Calculated properties

Na2SnBi in P4/mmm, element: Na; DFT-r2SCAN; average Na 1s screening shift 0.56 eV